| Crystal | Space group | Case | Functional | Remark | Result |
|---|---|---|---|---|---|
| Si1 Ti1 | Pnma, #62 | Bi-for-Si substitution, chemical potentials bounded by the elemental phases or spontaneous vacancy formation, competing compounds not considered | optB86b-vdW on r2SCAN geometries | not checked against measurements | solution energy (Ti-rich, Bi from bulk Bi) 1.70 eV; solution energy (Si-rich, Bi from bulk Bi) 3.25 eV |
| Mo3 Si1 | Pm-3n, #223 | Y-for-Mo substitution | RPBE on r2SCAN geometries | not checked against measurements | solution energy (against bulk Y and bulk Mo) 1.72 eV |
| IrSi | Pnma | Hf on Ir's site | RPBE on r2SCAN geometries | not checked against measurements | solution energy (against bulk Hf and bulk Ir) 0.33 eV |
| an extra Zn atom in amorphous Ru50Zr50 | - | relaxed from the largest voids, mean over sites | DFT-r2SCAN | not checked against measurements; a learned potential made the glass | solution energy (against bulk Zn) -0.10 eV; solution energy at the easiest hop's saddle (against bulk Zn) 0.72 eV |
| O2 Ru1 | P42/mnm, #136 | He bound to the Ru vacancy, He with 6 O in its coordination shell, energy to create the vacancy included, uptake from He gas, Ru removed to a pure Ru reservoir | RPBE on rescaled r2SCAN geometries | not checked against measurements; run without spin, though r2SCAN would give the crystal moments | solution energy (without zero-point energy) 3.10 eV; solution energy (with zero-point energy from r2SCAN) 3.18 eV |
| Al1 N2 Ti1 | I41/amd, #141 | Nb-for-Al substitution, chemically ordered alloy | optB86b-vdW on r2SCAN geometries | not checked against measurements | solution energy (against bulk Nb and bulk Al) -0.28 eV |
| TiB2 | P6/mmm | Cl trapped at a vacancy of B, Cl next to 3 B and 6 Ti, including the vacancy's formation, Cl taken from Cl2 gas, removed B referred to the pure element | PBEsol on rescaled r2SCAN geometries | not checked against measurements | solution energy (without zero-point energy) 8.14 eV; solution energy (with zero-point energy from r2SCAN) 8.18 eV |
| Re | P63/mmc | C trapped at a vacancy, C next to 5 Re, including the vacancy's formation, C taken from diamond | r2SCAN+rVV10 on rescaled r2SCAN geometries | not checked against measurements | solution energy (without zero-point energy) 2.96 eV |
| Ru1 Ti1 | Pm-3m, #221 | Sb-for-Ti substitution | PBEsol on r2SCAN geometries | not checked against measurements | solution energy (against bulk Sb and bulk Ti) 1.04 eV |
| an extra Re atom in amorphous Cu50Zr50 | - | relaxed from the largest voids, mean over sites | RPBE on r2SCAN geometries | not checked against measurements; a learned potential made the glass | solution energy (against bulk Re) 0.24 eV; solution energy at the easiest hop's saddle (against bulk Re) 1.00 eV |
| magnesium interstitial in amorphous W36Si14N50 | - | seeded in the largest open-volume sites and relaxed, site-averaged | RPBE on r2SCAN geometries | not checked against measurements; a learned potential made the glass | solution energy (against bulk Mg) -1.16 eV |
| single Ag interstitial in H-free a-SiOC containing 9% C | - | total charge -1, E_F halfway between the band edges, sample mean over cells with the metal at each cell's lowest-energy site | HSE06 on r2SCAN geometries | not checked against measurements; the glass is a bond-switching model | solution energy (against a free Ag atom) 0.57 eV |
| Ta | P42/mnm | interstitial B, most stable site, B next to 7 Ta, B taken from α-rhombohedral B | DFT-r2SCAN | this method missed its lab check on heats of solution | solution energy (without zero-point energy) -0.43 eV |
| Al2 Au1 | Fm-3m, #225 | Hf-for-Al substitution, chemical potentials bounded by the elemental phases or spontaneous vacancy formation, competing compounds not considered | DFT-r2SCAN | not checked against measurements | solution energy (Au-rich, Hf from bulk Hf) -0.07 eV; solution energy (Al-rich, Hf from bulk Hf) 0.65 eV |
| Al3 Ru2 | I4/mmm, #139 | Sc-for-Al substitution, most stable of the symmetry-inequivalent sites | DFT-r2SCAN | not checked against measurements | solution energy (against bulk Sc and bulk Al) 0.10 eV |
| an extra Rh atom in amorphous GeS2 | - | charge +3, Fermi level at mid-gap, mean over cells' lowest sites | HSE06 on r2SCAN geometries | not checked against measurements; a learned potential made the glass; the guest binds to a flaw of the glass in some cells; charge or spin leaves the guest in some cells; an electronic state is unsure; the glass settled further in some cells | solution energy (against a free Rh atom) -1.82 eV |
| Al2 Pt1 | Fm-3m, #225 | La-for-Pt substitution, chemical potentials bounded by the elemental phases or spontaneous vacancy formation, competing compounds not considered | PBEsol on r2SCAN geometries | not checked against measurements | solution energy (Pt-rich, La from bulk La) 3.45 eV; solution energy (Al-rich, La from bulk La) 0.85 eV |
| Si2 W1 | I4/mmm, #139 | interstitial P, ground-state site, P next to 4 Si and 3 W, Si displaced from lattice positions, reference P2(g) | r2SCAN+rVV10 on rescaled r2SCAN geometries | not checked against measurements | solution energy (without zero-point energy) 5.52 eV; solution energy (with zero-point energy from r2SCAN) 5.58 eV |
| amorphous As2Se3 | - | one NO molecule, at one cell's lowest site, centred 2.9 Å from the nearest atom of the undisturbed glass, closest contact N to Se 2.86 Å | r2SCAN on r2SCAN+rVV10 geometries | not checked against measurements; a learned potential made the glass; the search can miss sites where the gas takes an electron or reacts | solution energy (from the free gas, negative if bound) -0.10 eV |
| N2 Ta1 Ti1 | I41/amd, #141 | In-for-Ta substitution, chemically ordered alloy | DFT-r2SCAN | not checked against measurements | solution energy (against bulk In and bulk Ta) 3.68 eV |
| Al3 Ni2 | P-3m1, #164 | Br bound to the Al vacancy, lowest-energy Al site, Br coordinated by 5 Ni and 3 Al, vacancy formation energy included, Br referenced to Br2 gas and Al to the pure element | RPBE on rescaled r2SCAN geometries | not checked against measurements | solution energy (without zero-point energy) 3.14 eV; solution energy (with zero-point energy from r2SCAN) 3.15 eV |
| C1 Mo2 | Pbcn, #60 | Ir-for-C substitution | RPBE on r2SCAN geometries | not checked against measurements | solution energy (against bulk Ir and diamond) 4.93 eV |
| Si2 Ti1 | Cmcm, #63 | In-for-Si substitution, lowest of the nonequivalent sites, elemental-reference or zero-vacancy-energy bounds for the rich limits, equilibrium with other compounds disregarded | RPBE on r2SCAN geometries | not checked against measurements | solution energy (Ti-rich, In from bulk In) 0.70 eV; solution energy (Si-rich, In from bulk In) 1.39 eV |
| Ta4N3 | I4/mmm | Li on Ta's site, vacancy-ordered rock-salt structure, the lowest of the inequivalent sites | DFT-r2SCAN | not checked against measurements; the ideal crystal is unstable in this method | solution energy (against bulk Li and bulk Ta) -0.72 eV |